Simulation summary

We ran r2SCAN+SOC on K2NaSb (P63/mmc) and found that its bandgap (r2SCAN, SOC included) is 0.75 eV. We ran r2SCAN+SOC on GaSe (gallium selenide) (C2/m) and found that its bandgap (r2SCAN, SOC included) is 1.04 eV. In the lab, GaSe (hexagonal layered) shows a band gap of 2.03 eV (direct).